Simulation summary

[RPBE] Ag_Ru substitution at the Σ3 (112)[1-10] STGB in CsCl-type RuAl, 1.15 at/nm² of solute (remark: not checked against measurements; the solute's site lies off the boundary plane): ΔE_seg, most stable site, referenced to the like site in bulk RuAl (negative for binding) = -0.08 eV